First-principles data

We ran DFT-r2SCAN on Li$_{2}$SnGe$_{2}$ [P4/mbm] and found that its mass density is 5.05 g/cm³, its decomposition energy (negative if stable) is 97 meV per atom, its cohesive energy (E$_{coh}$) is 2.99 eV per atom and its N(E$_{F}$) is 0.24 per eV per atom.

When Y$_{3}$AlS$_{6}$ [R3] is calculated with DFT-r2SCAN, the mass density is 3.50 g/cm³ and the cohesive energy (E$_{coh}$) is 5.40 eV per atom.

We ran DFT-r2SCAN on FeCoAl$_{2}$ [P4/mmm] and found that its mass density is 5.86 g/cm³, its decomposition energy (negative if stable) is 13 meV per atom, its cohesive energy (E$_{coh}$) is 4.52 eV per atom and its N(E$_{F}$) is 0.26 per eV per atom.

We ran DFT-PBE on AlSF [P$\bar{6}$m2] and found that its mass density is 2.50 g/cm³, its decomposition energy (negative if stable) is 218 meV per atom and its cohesive energy (E$_{coh}$) is 4.49 eV per atom.

We ran DFT-r2SCAN on Sn2O3F2 [C2/m] and found that its mass density is 5.67 g/cm³, its decomposition energy (negative if stable) is 109 meV per atom and its cohesive energy (E$_{coh}$) is 4.43 eV per atom.

When Cs$_{2}$TlInF$_{6}$ [Fm$\bar{3}$m] is calculated with DFT-r2SCAN, the mass density is 5.49 g/cm³, the decomposition energy (negative if stable) is -19 meV per atom and the cohesive energy (E$_{coh}$) is 3.88 eV per atom.

When BiAuO$_{3}$ [Pnma] is calculated with DFT-r2SCAN, the mass density is 10.27 g/cm³ and the cohesive energy (E$_{coh}$) is 3.52 eV per atom.

When Ba$_{3}$Ti$_{2}$GeO$_{9}$ [C2] is calculated with DFT-r2SCAN, the mass density is 6.40 g/cm³ and the cohesive energy (E$_{coh}$) is 6.05 eV per atom.

We ran r2SCAN+rVV10 on thortveitite-type Mg$_{2}$As$_{2}$O$_{7}$ and found that its mass density is 4.01 g/cm³, its decomposition energy (negative if stable) is 8 meV per atom and its cohesive energy (E$_{coh}$) is 4.79 eV per atom. As measured, it has a density of 4.004 g/cm³ (thortveitite type, X-ray density).

When monoclinic K₃Nb₃O₁₂RbSb [Cm] is calculated with DFT-r2SCAN, the mass density is 5.14 g/cm³, the decomposition energy (negative if stable) is 22 meV per atom and the cohesive energy (E$_{coh}$) is 5.46 eV per atom.

When CsTlPo4 [P4/mmm] is calculated with r2SCAN+rVV10, the mass density is 7.49 g/cm³, the decomposition energy (negative if stable) is 49 meV per atom, the cohesive energy (E$_{coh}$) is 2.53 eV per atom and the N(E$_{F}$) is 0.34 per eV per atom.

When PdCd$_{3}$ [I4/mmm] is calculated with DFT-r2SCAN, the mass density is 9.93 g/cm³, the decomposition energy (negative if stable) is 17 meV per atom, the cohesive energy (E$_{coh}$) is 2.08 eV per atom and the N(E$_{F}$) is 0.27 per eV per atom.

When NbCoP2 [P-6m2] is calculated with DFT-r2SCAN, the mass density is 6.41 g/cm³, the cohesive energy (E$_{coh}$) is 5.25 eV per atom and the N(E$_{F}$) is 0.45 per eV per atom.

When Ca2CoGa4Ge2 [I4/mmm] is calculated with DFT-r2SCAN, the mass density is 5.49 g/cm³, the decomposition energy (negative if stable) is 36 meV per atom, the cohesive energy (E$_{coh}$) is 3.56 eV per atom and the N(E$_{F}$) is 0.23 per eV per atom.

When WO2I2 [I4/mmm] is calculated with rev-vdW-DF2, the mass density is 6.31 g/cm³, the decomposition energy (negative if stable) is -42 meV per atom and the N(E$_{F}$) is 0.21 per eV per atom. Experiment gives WO2I2 (phase not stated) a density of 6.39 g/cm³.

We ran DFT-PBEsol on K$_{2}$NbVO$_{6}$ [C2/m] and found that its mass density is 3.41 g/cm³.

We ran DFT-r2SCAN on FrRb$_{2}$GeF$_{7}$ [P4/mbm] and found that its mass density is 4.95 g/cm³ and its decomposition energy (negative if stable) is -4 meV per atom.

When LaPtAs [F-43m] is calculated with r2SCAN+D4, the mass density is 9.42 g/cm³, the decomposition energy (negative if stable) is 527 meV per atom and the N(E$_{F}$) is 0.08 per eV per atom.

When RuSi$_{2}$ [Cmce] is calculated with DFT-r2SCAN, the mass density is 6.25 g/cm³, the decomposition energy (negative if stable) is -47 meV per atom and the cohesive energy (E$_{coh}$) is 5.78 eV per atom.

When PrBiO3 [Pnma] is calculated with DFT-r2SCAN, the mass density is 7.82 g/cm³ and the decomposition energy (negative if stable) is 87 meV per atom.

We ran r2SCAN+rVV10 on LiMgBr$_{3}$ [R$\bar{3}$] and found that its mass density is 3.76 g/cm³, its decomposition energy (negative if stable) is 23 meV per atom and its cohesive energy (E$_{coh}$) is 3.28 eV per atom.

We ran DFT-r2SCAN on Sr2Ca3Ge3 [I-42m] and found that its mass density is 3.60 g/cm³, its cohesive energy (E$_{coh}$) is 3.39 eV per atom and its N(E$_{F}$) is 0.117 per eV per atom.

When LiN [I$\bar{4}$m2] is calculated with DFT-r2SCAN, the mass density is 1.94 g/cm³, the decomposition energy (negative if stable) is 15 meV per atom and the N(E$_{F}$) is 0.19 per eV per atom.

When D03 Fe$_{3}$Ge is calculated with DFT-r2SCAN, the mass density is 8.38 g/cm³, the decomposition energy (negative if stable) is 65 meV per atom, the cohesive energy (E$_{coh}$) is 4.48 eV per atom and the N(E$_{F}$) is 0.71 per eV per atom.